First-principles data

[LAK on r2SCAN geometries] amorphous oxide of In and Zn in the atomic ratio 1:2, O atom (bonded to 2 In and 1 Zn at 1.96 to 2.06 Å), pristine, quenched model 5 (remark: such values missed their lab check; a learned potential made the glass): ¹⁷O C_Q = 3.92 MHz
[DFT (PBEsol)] adsorbed W monomer on a pseudomorphic Re double layer on Ru(0001) (remark: not checked against measurements; the added element's arrangement is assumed): hopping barrier along the easiest diffusion direction = 0.424 eV
[rev-vdW-DF2] 5-layer AbACaCAcACaCAcA WS2, anion positions in capital letters, lowest atomic plane first (remark: not checked against measurements; this method probably binds layers somewhat too strongly): interlayer binding energy Eb per interface = 22.79 meV/Å^2
[r2SCAN ΔSCF on r2SCAN+rVV10 geometries] clean monoclinic ZrO2(-111) surface, F atom (bonded to C; F-C 1.31 Å; one of 2 alike) of intact adsorbed hexafluorobutadiene, adsorbed at an areal density of 0.75/nm² (remark: its lab check passed, but had no case like this; at best metastable, as a reacted form is lower): BE(F 1s) relative to E_vac of the surface prior to adsorption (single-line experimental calibration) = 693.33 eV